Simulation summary

Formula	Space group	Theory	Incompressibility [GPa]
tetragonal Hf3Ni2Ga	P4/mmm	DFT (PBEsol)	145